Computed values

We ran r²SCAN+rVV10 on Ba4SiTeI2 (P2/m) and found that its electrons per atom (filled shells, Ba 5p) is 6.0, its band centre from the Fermi level (filled shells, Ba 5p) is -14.20 eV, its electrons per atom (filled shells, Si 3p) is 4.5, its band centre from the Fermi level (filled shells, Si 3p) is -0.48 eV, its electrons per atom (filled shells, Te 5s) is 1.9 and its band centre from the Fermi level (filled shells, Te 5s) is -11.28 eV.
We ran DFT-r2SCAN on La7Co4InGe12 (P4/m) and found that its electrons per atom (filled shells, In 5s) is 1.1, its band centre from the Fermi level (filled shells, In 5s) is -5.46 eV, its electrons per atom (filled shells, In 5p) is 1.9, its band centre from the Fermi level (filled shells, In 5p) is -2.19 eV, its electrons per atom (filled shells, Ge 4s) is 1.4 and its band centre from the Fermi level (filled shells, Ge 4s) is -8.38 eV.
We ran DFT-r2SCAN on wolframite-type MgMoO4 (P2/c) and found that its electrons per atom (filled shells, Mo 4d) is 3.3, its band centre from the valence band top (filled shells, Mo 4d) is -4.14 eV, its electrons per atom (filled shells, O 2p) is 4.9 and its band centre from the valence band top (filled shells, O 2p) is -2.34 eV.
When TlInCr$_2$O$_8$·2H$_2$O (C2/m) is calculated with DFT-r2SCAN, the electrons per atom (filled shells, Tl 6s) is 1.9, the band centre from the valence band top (filled shells, Tl 6s) is -1.93 eV, the electrons per atom (filled shells, Tl 6p) is 0.4, the band centre from the valence band top (filled shells, Tl 6p) is -3.12 eV, the electrons per atom (filled shells, In 5s) is 0.5 and the band centre from the valence band top (filled shells, In 5s) is -6.37 eV.
We ran DFT-r2SCAN on B$_4$Ir$_3$Mg (Cmcm) and found that its electrons per atom (filled shells, Ir 5d) is 7.8, its band centre from the Fermi level (filled shells, Ir 5d) is -4.62 eV, its electrons per atom (filled shells, B 2p) is 2.5 and its band centre from the Fermi level (filled shells, B 2p) is -5.66 eV.
We ran DFT-r2SCAN on Na2YIO6 (P21/c) and found that its electrons per atom (filled shells, Y 4d) is 1.2, its band centre from the valence band top (filled shells, Y 4d) is -2.79 eV, its electrons per atom (filled shells, I 5p) is 1.4, its band centre from the valence band top (filled shells, I 5p) is -5.76 eV, its electrons per atom (filled shells, O 2p) is 5.0 and its band centre from the valence band top (filled shells, O 2p) is -1.89 eV.
We ran DFT-r2SCAN on Zn2Ga6Sn (C2/m) and found that its electrons per atom (filled shells, Sn 5s) is 1.5, its band centre from the Fermi level (filled shells, Sn 5s) is -6.35 eV, its electrons per atom (filled shells, Sn 5p) is 2.1 and its band centre from the Fermi level (filled shells, Sn 5p) is -3.13 eV.
We ran r²SCAN+U on Gd$_2$O$_7$V$_2$ (C2) and found that its electrons per atom (filled shells, O 2p) is 4.9 and its band centre from the valence band top (filled shells, O 2p) is -4.52 eV.
We ran r²SCAN+rVV10 on C$_6$H$_6$O$_6$U (Pnnm) and found that its electrons per atom (filled shells, C 2p) is 2.6, its band centre from the valence band top (filled shells, C 2p) is -3.78 eV, its electrons per atom (filled shells, O 2p) is 4.5 and its band centre from the valence band top (filled shells, O 2p) is -2.60 eV.
When AlCoTiZn (F-43m) is calculated with DFT-r2SCAN, the electrons per atom (filled shells, Ti 3d) is 3.2, the band centre from the Fermi level (filled shells, Ti 3d) is -2.06 eV, the electrons per atom (filled shells, Co 3d) is 8.0, the band centre from the Fermi level (filled shells, Co 3d) is -2.10 eV, the electrons per atom (filled shells, Zn 3d) is 9.9 and the band centre from the Fermi level (filled shells, Zn 3d) is -8.04 eV.
We ran r²SCAN+rVV10 on P$_2$Sb (C2/m) and found that its electrons per atom (filled shells, Sb 5s) is 1.8, its band centre from the Fermi level (filled shells, Sb 5s) is -8.78 eV, its electrons per atom (filled shells, Sb 5p) is 3.0, its band centre from the Fermi level (filled shells, Sb 5p) is -2.85 eV, its electrons per atom (filled shells, P 3p) is 3.3 and its band centre from the Fermi level (filled shells, P 3p) is -4.22 eV.
When La4N2S3 (C2/c) is calculated with DFT-r2SCAN, the electrons per atom (filled shells, S 3p) is 4.7 and the band centre from the valence band top (filled shells, S 3p) is -1.81 eV.
When Cu$_2$IrPt (R-3m) is calculated with DFT-r2SCAN, the electrons per atom (filled shells, Ir 5d) is 8.0, the band centre from the Fermi level (filled shells, Ir 5d) is -3.23 eV, the electrons per atom (filled shells, Pt 5d) is 9.1, the band centre from the Fermi level (filled shells, Pt 5d) is -3.62 eV, the electrons per atom (filled shells, Cu 3d) is 9.7 and the band centre from the Fermi level (filled shells, Cu 3d) is -2.61 eV.
We ran DFT-r2SCAN on BiCl$_4$Gd$_3$O$_4$ (Amm2) and found that its electrons per atom (filled shells, Bi 6p) is 1.3, its band centre from the valence band top (filled shells, Bi 6p) is -3.20 eV, its electrons per atom (filled shells, O 2p) is 4.9, its band centre from the valence band top (filled shells, O 2p) is -1.94 eV, its electrons per atom (filled shells, Cl 3p) is 5.5 and its band centre from the valence band top (filled shells, Cl 3p) is -2.00 eV.
When C13H15O4P (P21) is calculated with r²SCAN+rVV10, the electrons per atom (filled shells, O 2p) is 4.8 and the band centre from the valence band top (filled shells, O 2p) is -4.66 eV.
We ran r²SCAN+rVV10 on Br$_8$In$_2$PbTh (P2/m) and found that its electrons per atom (filled shells, Th 6d) is 2.1, its electrons per atom (filled shells, Th 5f) is 0.6, its band centre from the valence band top (filled shells, Th 5f) is -2.35 eV, its electrons per atom (filled shells, Br 4p) is 5.3 and its band centre from the valence band top (filled shells, Br 4p) is -2.64 eV.
We ran DFT-r2SCAN on AgGa3Al (P63mc) and found that its electrons per atom (filled shells, Ag 4d) is 9.8, its band centre from the Fermi level (filled shells, Ag 4d) is -5.38 eV, its electrons per atom (filled shells, Ga 4s) is 1.2, its band centre from the Fermi level (filled shells, Ga 4s) is -5.55 eV, its electrons per atom (filled shells, Ga 4p) is 2.0 and its band centre from the Fermi level (filled shells, Ga 4p) is -4.36 eV.
We ran DFT-r2SCAN on Nb$_2$TaV (P4/mmm) and found that its electrons per atom (filled shells, Ta 5d) is 4.0, its band centre from the Fermi level (filled shells, Ta 5d) is -1.73 eV, its electrons per atom (filled shells, Nb 4d) is 4.3, its band centre from the Fermi level (filled shells, Nb 4d) is -1.84 eV, its electrons per atom (filled shells, V 3d) is 3.8 and its band centre from the Fermi level (filled shells, V 3d) is -1.53 eV.
We ran DFT-r2SCAN on NaO$_{10}$Te$_4$Y (P4$_2$/nbc) and found that its electrons per atom (filled shells, Y 4d) is 1.1, its band centre from the valence band top (filled shells, Y 4d) is -2.90 eV, its electrons per atom (filled shells, Te 5s) is 1.3, its band centre from the valence band top (filled shells, Te 5s) is -7.80 eV, its electrons per atom (filled shells, Te 5p) is 1.9 and its band centre from the valence band top (filled shells, Te 5p) is -3.84 eV.
We ran DFT-r2SCAN on NbVW$_4$ (P4/mmm) and found that its electrons per atom (filled shells, Nb 4d) is 4.3, its band centre from the Fermi level (filled shells, Nb 4d) is -2.38 eV, its electrons per atom (filled shells, V 3d) is 3.9, its band centre from the Fermi level (filled shells, V 3d) is -1.68 eV, its electrons per atom (filled shells, W 5d) is 5.0 and its band centre from the Fermi level (filled shells, W 5d) is -2.47 eV.
When Bi$_2$MgMnO$_6$ (P2$_1$/c) is calculated with r²SCAN+U, the electrons per atom (filled shells, Bi 6s) is 1.8, the band centre from the valence band top (filled shells, Bi 6s) is -8.67 eV, the electrons per atom (filled shells, Bi 6p) is 1.3, the band centre from the valence band top (filled shells, Bi 6p) is -4.21 eV, the electrons per atom (filled shells, Mn 3d) is 4.8 and the band centre from the valence band top (filled shells, Mn 3d) is -4.47 eV.
When AlCrO$_6$Sn (P4$_2$nm) is calculated with r²SCAN+U, the electrons per atom (filled shells, Sn 5p) is 0.8, the band centre from the Fermi level (filled shells, Sn 5p) is -4.65 eV, the electrons per atom (filled shells, O 2p) is 4.9 and the band centre from the Fermi level (filled shells, O 2p) is -3.21 eV.
We ran DFT-r2SCAN on Ba4AlIr2O10 (Cmc21) and found that its electrons per atom (filled shells, Ba 5p) is 5.9, its band centre from the valence band top (filled shells, Ba 5p) is -11.77 eV, its electrons per atom (filled shells, Al 3p) is 0.7, its band centre from the valence band top (filled shells, Al 3p) is -4.46 eV, its electrons per atom (filled shells, Ir 5d) is 6.6 and its band centre from the valence band top (filled shells, Ir 5d) is -4.27 eV.
When BaZnFeF7 (P21/c) is calculated with r²SCAN+U, the electrons per atom (filled shells, Ba 5p) is 6.0, the band centre from the valence band top (filled shells, Ba 5p) is -9.18 eV, the electrons per atom (filled shells, Zn 3d) is 10, the band centre from the valence band top (filled shells, Zn 3d) is -2.82 eV, the electrons per atom (filled shells, Fe 3d) is 5.5 and the band centre from the valence band top (filled shells, Fe 3d) is -5.40 eV.